First-principles data

compound, case, method, remark, thermochemical threshold energy at 0 K [eV]
gas-phase reaction e + WF₅(OH) → WF₄(OH) + F⁺ + 2e, -, B2GP-PLYP-D3(BJ)//ωB97X-D3(BJ), not checked against measurements, 22.19
gas-phase dissociative ionization e⁻ + Hf(tBu)Cl3 → Hf(tBu)Cl2⁺ (rearranged) + Cl + 2 e⁻, -, PBE0-D3(BJ)//ωB97X-D3(BJ), not checked against measurements, 11.82
gas-phase dissociative electron attachment e⁻ + Mo(NMe2) → Mo⁻ + NMe2, -, r²SCAN-D4//ωB97X-D3(BJ), not checked against measurements, 1.74
gas-phase DEA pathway of BH₂(AsH₃) with BH₂⁻ as the ionic fragment and AsH₃ as the neutral fragment, -, B2GP-PLYP-D3(BJ)//ωB97X-D3(BJ), not checked against measurements; a ground state's spin is unsure; the neutral has a lower form, 0.87
the gas-phase ion-pair formation e⁻ + HfHF3 → HfF3⁺ + H⁻ + e⁻, -, r²SCAN-D4//ωB97X-D3(BJ), not checked against measurements, 10.66
reaction WH₂Cl₃(g) + e⁻ → WHCl₃⁻(g) + H(g), -, B2GP-PLYP-D3(BJ)//ωB97X-D3(BJ), not checked against measurements; a structure keeps a stray imaginary mode, 0.38
the gas-phase dissociative electron attachment e⁻ + ZnHI → ZnI + H⁻, -, PBE0-D3(BJ)//ωB97X-D3(BJ), not checked against measurements, 2.51
gas-phase dissociative ionization e⁻ + ZnMePh → ZnPh + CH3⁺ + 2 e⁻, -, B2GP-PLYP-D3(BJ)//ωB97X-D3(BJ), not checked against measurements, 12.85
the gas-phase dissociative electron attachment e⁻ + CF3SH → CF3⁻ + SH, parent molecule: trifluoromethanethiol, ωB97M-V//ωB97X-D3(BJ), not checked against measurements, 1.52
gas-phase electron-impact dissociative ionization In(OSiH₃) + e⁻ → SiH₃O⁺ (rearranged) + In + 2e⁻, -, r²SCAN-D4//ωB97X-D3(BJ), not checked against measurements, 10.69
gas-phase ion-pair formation e⁻ + AlMe(NiPr2) → AlMe⁺ + NiPr2⁻ + e⁻, -, B2GP-PLYP-D3(BJ)//ωB97X-D3(BJ), not checked against measurements, 9.30
gas-phase electron-impact dissociative ionization Ir(CO)₃(NO) + e⁻ → NO⁺ + Ir(CO)₃ + 2e⁻, -, B2GP-PLYP-D3(BJ)//ωB97X-D3(BJ), not checked against measurements, 11.84
reaction Si₂H₄(g) + e⁻ → Si₂H₃⁻(g) + H(g), parent molecule: disilene, B2GP-PLYP-D3(BJ)//ωB97X-D3(BJ), not checked against measurements, 1.22
gas-phase dissociative electron attachment e⁻ + InMe(OEt) → In(OEt) + CH3⁻, -, CCSD(T)//ωB97X-D3(BJ), not checked against measurements, 0.54
the gas-phase dissociative electron attachment e⁻ + SnH2(NMe2) → SnH(NMe2) + H⁻, -, CCSD(T)//ωB97X-D3(BJ), not checked against measurements, 0.69
gas-phase dissociative electron attachment e⁻ + GeMe2I → GeMeI⁻ + CH3, -, CCSD(T)//ωB97X-D3(BJ), not checked against measurements, 0.44
gas-phase ion-pair formation e⁻ + Ru(CO)4(SMe2) → Ru(CO)4⁻ + Me2S⁺ + e⁻, -, r²SCAN-D4//ωB97X-D3(BJ), not checked against measurements, 7.43
the gas-phase dissociative ionization e⁻ + Ir(CO)(PF3) → Ir(CO)⁺ + PF3 + 2 e⁻, -, PBE0-D3(BJ)//ωB97X-D3(BJ), not checked against measurements, 10.48
electron-impact ion-pair formation from gas-phase ZrF₄(PH₃) giving ZrF₃(PH₃)⁺ and F⁻, -, B2GP-PLYP-D3(BJ)//ωB97X-D3(BJ), not checked against measurements, 9.52
the gas-phase dissociative ionization e⁻ + ZrCp(OH)3 → Zr(OH)3 + Cp⁺ + 2 e⁻, -, r²SCAN-D4//ωB97X-D3(BJ), not checked against measurements, 11.98
gas-phase electron-impact dissociative ionization Mn(OAc) + e⁻ → OAc⁺ (rearranged) + Mn + 2e⁻, -, ωB97M-V//ωB97X-D3(BJ), not checked against measurements, 11.17
the gas-phase dissociative ionization e⁻ + CoH(CO)3 → CoH(CO)2⁺ + CO + 2 e⁻, -, CCSD(T)//ωB97X-D3(BJ), not checked against measurements; some of this molecule's thresholds have a large triples correction, 9.30
gas-phase dissociative ionization e⁻ + Zn(OH)(hfac) → Zn(hfac) + OH⁺ + 2 e⁻, hfac: hexafluoroacetylacetonato, B2GP-PLYP-D3(BJ)//ωB97X-D3(BJ), not checked against measurements, 17.01
gas-phase reaction e + MoO₂ClBr → MoO₂Cl + Br⁺ + 2e, -, B2GP-PLYP-D3(BJ)//ωB97X-D3(BJ), not checked against measurements, 15.47